DFT results

| formula | symmetry | system | functional | remark | total energy with respect to the Pm-ordered phase [meV/atom] |
|---|---|---|---|---|---|
| orthorhombic ordered Mg$_{0.5}$Zn$_{0.5}$O | Pmn2$_{1}$, no. 31 | - | rigid-ion Morse (force field) | - | 0.074 |
| monoclinic TlInSn$_{2}$Bi$_{2}$ | Cm, no. 8 | - | HSE06 hybrid DFT | doubtful: it includes the strain energy of another functional's geometry | -1.672 |
| triclinic ordered RbKAgAs$_{0.5}$P$_{0.5}$ | P1, no. 1 | P1 order with 67% unlike pairs | Hartree-Fock | doubtful: it includes the strain energy of another functional's geometry | 0.080 |
| triclinic Zr$_{4}$Pt$_{2}$NiPd | P1, no. 1 | P1 order with 56% unlike pairs | BEEF-vdW | doubtful: it includes the strain energy of another functional's geometry | -2.499 |
| triclinic ordered Ba$_{0.5}$Sr$_{0.5}$HBr$_{2}$ | P1, no. 1 | P1 order with 58% unlike pairs | r2SCAN meta-GGA | - | 5.574 |
| triclinic ordered MoS$_{0.5}$Se$_{1.5}$ | P$\bar{1}$, no. 2 | - | DFT-LDA | doubtful: it includes the strain energy of another functional's geometry | -0.369 |
| PdPt3Si4 | P-1 | - | rMS-RPBEl | doubtful: it includes the strain energy of another functional's geometry | -2.204 |
| triclinic ordered Hf$_{0.75}$Zr$_{0.25}$O$_{2}$ | P$\bar{1}$, no. 2 | - | HSE06 hybrid DFT | - | -0.175 |
| rhombohedral ordered NaSbSe$_{0.5}$S$_{1.5}$ | R$\bar{3}$m, no. 166 | - | HSE06 hybrid DFT | doubtful: the cell's symmetry or starting geometry may have kept it from a lower structure | 11.40 |
| monoclinic RhNiSi$_{3}$Ge | P2/m, no. 10 | - | optPBE-vdW | doubtful: it includes the strain energy of another functional's geometry | 15.50 |
| orthorhombic VMo$_{3}$B$_{4}$ | Cmc2$_{1}$, no. 36 | Cmc21 order with 40% unlike pairs | HSE06 hybrid DFT | doubtful: it includes the strain energy of another functional's geometry | 4.907 |
| rhombohedral Pb$_{3}$GeSe$_{4}$ | R$\bar{3}$m, no. 166 | - | HSE06 hybrid DFT | doubtful: it includes the strain energy of another functional's geometry | -4.250 |
| triclinic ordered In$_{0.75}$Ga$_{0.25}$Te$_{0.25}$Se$_{0.5}$S$_{0.25}$ | P1, no. 1 | - | HSE06+D3 | - | 9.426 |
| triclinic NaLa$_{2}$TlSe$_{3}$S | P1, no. 1 | - | vdW-DF2 | doubtful: it includes the strain energy of another functional's geometry | 5.416 |
| monoclinic Co$_{3}$RuNi$_{4}$Si$_{4}$ | Cc, no. 9 | - | HSE06 hybrid DFT | doubtful: it includes the strain energy of another functional's geometry | 197.8 |
| monoclinic NbPtAg$_{3}$Pd | Pm, no. 6 | Amm2 order | SevenNet-0 (machine-learned potential) | - | -2.286 |